DFT results

formula & space group & case & theory & remark & result & measured \\
\hline
Mn₃Si & Pm-3n, No. 223 & ↑↓↑↓ spin stacking of (111) planes & MS-B86bl & - & density of states N(E) averaged over approximately E_F ± 0.2 eV 0.844 states/eV per atom; largest on-site spin moment 1.286 Bohr magnetons & Mn3Si (DO3, Fm-3m): ordered moment 1.72 μB (for Mn, B site) \\
SrMgAg2In2 & P-3m1 & +1% biaxial strain in the (0001) plane, other dimensions held & hybrid DFT (HSE06) & - & density of states N(E) averaged over approximately E_F ± 0.2 eV 0.375 states/eV per atom; direction-averaged in-plane stress σ_ip (positive for tension) 1.363 GPa & - \\
AmO₂ & Fm-3m, No. 225 & - & hybrid DFT (HSE06) & doubtful & density of states N(E) averaged over approximately E_F ± 0.2 eV 0.461 states/eV per atom; degree of spin polarisation around E_F 100 % & - \\
Ni4InSn2Sb & I4/mmm & - & DFT (PBEsol) & - & density of states N(E) averaged over approximately E_F ± 0.2 eV 0.636 states/eV per atom & - \\
NiHfSr₂O₆ & P4/mmm, No. 123 & -2.25% equibiaxial strain in (110) & DFT (r2SCAN) & doubtful: the average over energy may be far from the value at the Fermi level itself, and can even change the other way & density of states N(E) averaged over approximately E_F ± 0.2 eV 0.402 states/eV per atom & - \\
GaTiO₃ & R3c, No. 161 & - & DFT (r2SCAN) & - & density of states N(E) averaged over approximately E_F ± 0.2 eV 0.600 states/eV per atom; degree of spin polarisation around E_F 99.98 %; largest on-site spin moment 0.894 Bohr magnetons & - \\
A15 V3Ge & Pm-3n & +1.12% shear strain between [001] and [110] & DFT (PBEsol) & - & density of states N(E) averaged over approximately E_F ± 0.2 eV 1.545 states/eV per atom; strain-induced change in total energy 0.005 meV per atom; τ 0.334 GPa & - \\
Ga₂Ru₃V₃ & R3m, No. 160 & - & hybrid DFT (HSE06) & - & density of states N(E) averaged over approximately E_F ± 0.2 eV 0.302 states/eV per atom & - \\
Ta₂Se₃ & P2₁/m, No. 11 & +3% equibiaxial strain in (001) & HISS & - & density of states N(E) averaged over approximately E_F ± 0.2 eV 0.265 states/eV per atom; strain-induced change in total energy 16.26 meV per atom; direction-averaged in-plane stress σ_ip (positive for tension) 3.813 GPa & - \\
Ga₃Co₂Mn & P4/mmm, No. 123 & at the lattice parameters of MnCo₂Al₃ & HSEsol & - & density of states N(E) averaged over approximately E_F ± 0.2 eV 0.228 states/eV per atom; degree of spin polarisation around E_F -11.83 %; largest on-site spin moment 4.170 Bohr magnetons & - \\
GaIn₂Te₂S & P4mm, No. 99 & under 4 GPa & r2SCAN+D3(BJ) & - & density of states N(E) averaged over approximately E_F ± 0.2 eV 0.366 states/eV per atom & - \\
ordered Sn₀.₅Si₁.₅GeC & Cm, No. 8 & under 3 GPa & DFT (PBEsol) & - & density of states N(E) averaged over approximately E_F ± 0.2 eV 0.230 states/eV per atom & - \\
Ag₃Nb₄ & P6/mmm, No. 191 & at the lattice parameters of Nb₄Cu₃ & DFT (PBEsol) & - & density of states N(E) averaged over approximately E_F ± 0.2 eV 0.853 states/eV per atom; G_H 98.60 GPa; aggregate Young's modulus Y (VRH) 268.9 GPa; elastic stiffness coefficient c11 504.6 GPa; elastic stiffness coefficient c12 315.7 GPa; elastic stiffness coefficient c13 199.8 GPa & - \\
RuNi2Ga & P4/mmm & - & PBEsol+SOC & - & density of states N(E) averaged over approximately E_F ± 0.2 eV 1.255 states/eV per atom; largest on-site spin moment 0.122 Bohr magnetons; largest single-atom μ_orb (magnitude) 0.012 Bohr magnetons & - \\
Zn₇Ta & Fm-3m, No. 225 & uniaxial strain ε = +3% along [111] & OFR2 & - & density of states N(E) averaged over approximately E_F ± 0.2 eV 0.280 states/eV per atom; applied uniaxial stress (σ > 0 for tension) 4.266 GPa & - \\
SnInCu₆ & P-6m2, No. 187 & - & DFT (LDA) & - & density of states N(E) averaged over approximately E_F ± 0.2 eV 0.305 states/eV per atom & - \\
ordered YP₀.₂As₀.₈ & Immm, No. 71 & at the lattice parameters of La₅PAs₄ & AM05 & - & density of states N(E) averaged over approximately E_F ± 0.2 eV 0.090 states/eV per atom & - \\
TiMnCoGa & F-43m & -2.4% biaxial strain in the (001) plane & DFT (PBEsol) & - & density of states N(E) averaged over approximately E_F ± 0.2 eV 1.041 states/eV per atom; avg. Fermi velocity v_F 1.369 10⁵ m/s; degree of spin polarisation around E_F -86.86 %; largest on-site spin moment 0.890 Bohr magnetons; MAE (positive for easy axis) -0.011 meV per atom; magneto-crystalline anisotropy energy (MAE) per volume (positive values favour an easy axis) -0.147 MJ/m³ & - \\
Gd3Co2Zn & P4/mmm & - & hybrid DFT (HSE06) & - & density of states N(E) averaged over approximately E_F ± 0.2 eV 0.563 states/eV per atom; degree of spin polarisation around E_F 7.43 %; largest on-site spin moment 6.892 Bohr magnetons & - \\
RhNaF₆ & R-3, No. 148 & - & DFT (PBEsol) & - & density of states N(E) averaged over approximately E_F ± 0.2 eV 0.898 states/eV per atom; degree of spin polarisation around E_F -100 %; largest on-site spin moment 1.190 Bohr magnetons & - \\
Ni₃PtGe₂ & P4mm, No. 99 & - & WC & - & density of states N(E) averaged over approximately E_F ± 0.2 eV 0.240 states/eV per atom & - \\
SnCo₄U & F-43m, No. 216 & uniaxial strain ε = +1% along [111] & PBEsol+SOC & - & density of states N(E) averaged over approximately E_F ± 0.2 eV 1.233 states/eV per atom; strain-induced change in total energy 0.868 meV per atom; applied uniaxial stress (σ > 0 for tension) 2.005 GPa & - \\
Mo₂PtSe₂Te₄ & P-6m2, No. 187 & +1% equibiaxial strain in (0001) & rev-vdW-DF2 & - & density of states N(E) averaged over approximately E_F ± 0.2 eV 0.398 states/eV per atom; strain-induced change in total energy 1.782 meV per atom; direction-averaged in-plane stress σ_ip (positive for tension) 1.214 GPa & - \\
MnAu3Al & P21/m & - & hybrid DFT (HSE06) & - & density of states N(E) averaged over approximately E_F ± 0.2 eV 0.228 states/eV per atom; degree of spin polarisation around E_F -16.81 %; largest on-site spin moment 4.456 Bohr magnetons & - \\
In₆BaSi₂ & P4/mmm, No. 123 & - & r2SCAN+SOC & - & density of states N(E) averaged over approximately E_F ± 0.2 eV 0.462 states/eV per atom & - \\
Al₄CdY & F-43m, No. 216 & - & DFT (r2SCAN) & - & density of states N(E) averaged over approximately E_F ± 0.2 eV 0.652 states/eV per atom & - \\
BaCuTiH6 & F-43m & +1% uniaxial strain along [111] & DFT (PBEsol) & - & density of states N(E) averaged over approximately E_F ± 0.2 eV 0.722 states/eV per atom; degree of spin polarisation around E_F 88.78 %; largest on-site spin moment 0.814 Bohr magnetons; strain-induced change in total energy -1.028 meV per atom; applied uniaxial stress (σ > 0 for tension) 0.454 GPa & - \\
W₃Al & Immm, No. 71 & - & DFT (PBEsol) & - & density of states N(E) averaged over approximately E_F ± 0.2 eV 0.653 states/eV per atom; avg. Fermi velocity v_F 4.092 10⁵ m/s & - \\
D022 Al₃Nb & I4/mmm, No. 139 & +1% equibiaxial strain in (110) & revTPSS & - & density of states N(E) averaged over approximately E_F ± 0.2 eV 0.165 states/eV per atom; avg. Fermi velocity v_F 2.892 10⁵ m/s; strain-induced change in total energy 3.212 meV per atom; direction-averaged in-plane stress σ_ip (positive for tension) 3.321 GPa & - \\
Ba2Pt2Pd2P3 & I-4m2 & - & DFT (PBEsol) & - & density of states N(E) averaged over approximately E_F ± 0.2 eV 0.451 states/eV per atom & - \\
ordered Mn₂Ga₀.₅Al₀.₅ & Cmmm, No. 65 & - & DFT (r2SCAN) & - & density of states N(E) averaged over approximately E_F ± 0.2 eV 1.000 states/eV per atom & - \\
VGe2 & P6222 & - & DFT (PBEsol) & - & density of states N(E) averaged over approximately E_F ± 0.2 eV 0.638 states/eV per atom & - \\